DFT results

1. TaTiZn4 in Pmmm: HSE06 hybrid DFT density of states within about 0.2 eV of the Fermi level 0.345 states/eV per atom
2. Pt2Cu5Ni in I4/mmm, +2% (100) biaxial strain: HSE06 hybrid DFT (remark: doubtful: the average over energy may be far from the value at the Fermi level itself, and can even change the other way) density of states within about 0.2 eV of the Fermi level 0.364 states/eV per atom
3. MoVP in P-62m, on the lattice of NbVP: r2SCAN meta-GGA density of states within about 0.2 eV of the Fermi level 0.834 states/eV per atom
4. rutile niobium dioxide, using the MoO2 cell parameters: DFT (PBEsol) density of states within about 0.2 eV of the Fermi level 0.755 states/eV per atom
5. Ag2LaAs2 in P-3m1, using the Mg2LaAs2 cell parameters: DFT (PBEsol) density of states within about 0.2 eV of the Fermi level 0.605 states/eV per atom, Drude plasma energy (mean over directions) 4.002 eV, Drude plasma energy (in the basal plane) 4.054 eV, Drude plasma energy (along c) 3.896 eV, resistivity times mean free path, ρλ (mean over directions) 15.83 10⁻¹⁶ Ω m², resistivity times mean free path, ρλ (in the basal plane) 15.90 10⁻¹⁶ Ω m²
6. Ba2TiNbO6 in Fm-3m, under 2 GPa: DFT (PBEsol) density of states within about 0.2 eV of the Fermi level 0.205 states/eV per atom
7. Pd3Cu2Ge in Cmmm, uniaxially strained by -3% along [010]: SOGGA density of states within about 0.2 eV of the Fermi level 0.256 states/eV per atom, energy relative to the unstrained cell 4.793 meV/atom, uniaxial stress, positive in tension -3.765 GPa
8. TiAu4 in I4/m: WC density of states within about 0.2 eV of the Fermi level 0.703 states/eV per atom
9. BaNiSn3 in I4mm, -2% (001) biaxial strain: r2SCAN+SOC density of states within about 0.2 eV of the Fermi level 0.327 states/eV per atom, energy relative to the unstrained cell 8.038 meV/atom, mean in-plane stress, positive in tension -2.614 GPa
10. Nb2InC (niobium indium carbide) in R-3m: LDA (VWN) density of states within about 0.2 eV of the Fermi level 0.484 states/eV per atom, mean Fermi velocity 4.442 10⁵ m/s
11. TiNiAl4 in Amm2: rMS-RPBEl density of states within about 0.2 eV of the Fermi level 0.539 states/eV per atom
12. Y2PdGe in Amm2: r2SCAN meta-GGA density of states within about 0.2 eV of the Fermi level 0.431 states/eV per atom, mean Fermi velocity 3.799 10⁵ m/s, Drude plasma energy (mean over directions) 2.802 eV, resistivity times mean free path, ρλ (mean over directions) 27.77 10⁻¹⁶ Ω m²
13. La2AuZn in Pm: DFT (PBEsol) density of states within about 0.2 eV of the Fermi level 1.083 states/eV per atom, mean Fermi velocity 2.395 10⁵ m/s, Drude plasma energy (mean over directions) 3.081 eV, resistivity times mean free path, ρλ (mean over directions) 16.52 10⁻¹⁶ Ω m²
14. BaSi2 in P6/mmm, -1% uniaxial strain along [11-20]: revTPSS density of states within about 0.2 eV of the Fermi level 0.569 states/eV per atom, mean Fermi velocity 5.665 10⁵ m/s, energy relative to the unstrained cell 0.341 meV/atom, uniaxial stress, positive in tension -0.524 GPa
15. IrCu2Zn in I4/mmm, using the IrRh2Zn cell parameters: DFT (PBEsol) density of states within about 0.2 eV of the Fermi level 0.643 states/eV per atom, mean Fermi velocity 3.787 10⁵ m/s, Drude plasma energy (mean over directions) 4.577 eV, Drude plasma energy (in the basal plane) 4.643 eV, Drude plasma energy (along c) 4.442 eV, resistivity times mean free path, ρλ (mean over directions) 11.06 10⁻¹⁶ Ω m²
16. Sr2Pd2Ag in Immm, +1.5% shear strain between [010] and [100]: TPSS density of states within about 0.2 eV of the Fermi level 0.337 states/eV per atom
17. BaPtGa in P63/mmc: r2SCAN meta-GGA (remark: doubtful) density of states within about 0.2 eV of the Fermi level 0.679 states/eV per atom
18. CaIrSn in P4/nmm, +1.5% (001) biaxial strain: DFT (PBEsol) density of states within about 0.2 eV of the Fermi level 0.491 states/eV per atom, energy relative to the unstrained cell 5.183 meV/atom, mean in-plane stress, positive in tension 2.397 GPa
19. ScHfIr2 in Cmmm: rev-vdW-DF2 density of states within about 0.2 eV of the Fermi level 0.475 states/eV per atom, mean Fermi velocity 5.569 10⁵ m/s
20. LaB2C2 in I4/mcm, using the YB2C2 cell parameters: LAK density of states within about 0.2 eV of the Fermi level 0.151 states/eV per atom
21. Mo2Cr3Fe in R-3m, under 8 GPa: SCAN density of states within about 0.2 eV of the Fermi level 1.258 states/eV per atom
22. TiNbSe4 in P2/m, -2% (001) biaxial strain: vdW-DF3-opt2 density of states within about 0.2 eV of the Fermi level 0.482 states/eV per atom, energy relative to the unstrained cell 8.861 meV/atom, mean in-plane stress, positive in tension -3.331 GPa
23. Au3GaBi2 in I4/mmm: optB88-vdW density of states within about 0.2 eV of the Fermi level 0.415 states/eV per atom
24. PtNi2Si4 in R-3m, at 6 GPa: r2SCAN+rVV10 density of states within about 0.2 eV of the Fermi level 0.246 states/eV per atom